## β-Si3N4(0001) with 6.0 NH2 and 6.0 NH per nm², band of the symmetric N-H stretch of NH2 bonded to Hf and N (one mode per cell) at the reacting site after the step N-HfCl3* + N2H4 → N-HfCl2(NHNH2)* + HCl (earlier: HfCl4 binds at N-H and loses Cl as HCl), 1.5 nm² cell
rev-vdW-DF2 results
remark: such values missed their lab check in r2SCAN+rVV10; the product may have lower forms
harmonic wavenumber: 3289 cm-1

## bare monoclinic WO3(001), band of the symmetric Hf-Cl stretch of Cl bonded to Hf (one mode per cell) at the reacting site after the step HfCl4 → HfCl3* + Cl*, 1.1 nm² cell
r2SCAN+rVV10 results
remark: such values missed their lab check in r2SCAN+rVV10; the product may have lower forms; less sure, as it couples to atoms that were held
harmonic wavenumber: 391 cm-1

## unpassivated Ge(100) reconstructed into asymmetric dimers with p(2×2) periodicity, band of the Mo-Cl stretch of Cl bonded to Mo (one mode per cell) at the reacting site before the step MoO2Cl* → MoO2* + Cl* (earlier: MoO2Cl2 dissociates at its bond to Cl), 1.3 nm² surface cell
r2SCAN+rVV10 results
harmonic wavenumber: 408 cm-1

## SiO₂ (amorphous, surface OH: 4.1 nm⁻²), band of the O-H stretch of hydrogen-bonded OH bonded to Si (the higher in wavenumber of 2 such; 2 modes per cell) at the reacting site before the step O-H* + (O)2Hf(C5H5)(NMe2)* → (O)3Hf(C5H5)* + HNMe2 (earlier: HfCp(NMe2)3 binds at O-H and loses NMe2 as HNMe2, then the grafted group loses NMe2 as HNMe2 to another O-H), 1.5 nm² surface cell
PBEsol results
remark: such values missed their lab check in r2SCAN+rVV10; one small patch, and a learned potential made the glass
harmonic wavenumber (intensity-weighted mean): 3375 cm-1

## bare Si(001)-2×1, band of the bend of OH bonded to Si (mixed with the Si-O stretch of OH bonded to Si; one mode per cell) at the reacting site after the step H2O(g) → OH* + H* (at the two atoms of one dimer (bare Si and bare Si)), 2.4 nm² surface cell
r2SCAN+rVV10 results
remark: the product may have lower forms
harmonic wavenumber: 797 cm-1
harmonic wavenumber with D in place of H: 625 cm-1

## InGaZnO₄ (amorphous, surface OH: 6.9 nm⁻²), band of the antisymmetric Si-C stretch of CH3 bonded to Si (mixed with the rock of CH3 bonded to Si; skeletal bend at Si bonded to two C and two O; one mode per cell) at the reacting site after the step O-H* + O-SiMe2(NMe2)* → (O)2SiMe2* + HNMe2 (earlier: SiMe2(NMe2)2 binds at O-H and loses NMe2 as HNMe2), 1.2 nm² surface cell
PBEsol results
remark: such values missed their lab check in r2SCAN+rVV10; one small patch, and a learned potential made the glass; the product may have lower forms
harmonic wavenumber: 761 cm-1

## zinc-blende AlAs (F-43m), O on As's site next to a vacancy of Al, charge -2, C3v symmetry, local vibrational mode: the 3rd highest of 4, in a phonon gap
PBEsol at r2SCAN's lattice results
remark: its lab check passed, but had no case like this
harmonic wavenumber (64-site cell, one k-point): 258 cm-1

## zinc-blende cadmium telluride, Hᵢ-Cl(Te) associate, charge 0, Cs symmetry, local vibrational mode: the 2nd highest of 4, a bend or wag of H across its bonds to Cd and Cd
PBEsol at r2SCAN's lattice results
harmonic wavenumber (64-site cell, one k-point): 573 cm-1